Simulation summary

bixbyite Sc2O3, interstitial copper (Cu_i) diffusion, path: the lowest for long-range travel, charge +1 / r2SCAN (remark: a rival form or path lies close; not checked against measurements) / minimum eigenvalue of ΔPij = Pij(saddle) − ⟨Pij(ground state)⟩, averaged over orientations, P being the elastic dipole tensor (positive for expansion) -4.7 eV / middle principal value of the elastic dipole difference between the transition state and the orientational average of the ground state, positive for expansion 3.0 eV / max. principal value of the migration dipole tensor, transition state minus orientational average of the ground state (> 0 for expansion) 4.5 eV
hydroxylated α-Al2O3(0001) surface with 15.3 bridging OH groups per nm², O atom (bonded to C and Hf; accepting an H bond from O; one of 4 alike) of intact adsorbed Hf(OEt)4, θ = 0.73 nm⁻² / PBEsol ΔSCF on r2SCAN+rVV10 geometries (remark: its lab check passed, but had no case like this) / BE(O 1s) relative to E_vac of the surface prior to adsorption (single-line experimental calibration) 535.93 eV / EB(O 1s) − EB(substrate O 1s) 1.59 eV